DFT results

DFT-PBEsol run on RuAl2 in I4/mmm, #139, ε = -1.5% along [100], all other strain components zero finished: lowest optical phonon frequency at Γ (imaginary shown as negative) = 259.3 cm⁻¹
GW (G0W0 from PBE) run on TiSnS4 in P-3m1, #164, +1.6% biaxial strain parallel to (0001) finished: calculated band gap = 1.11 eV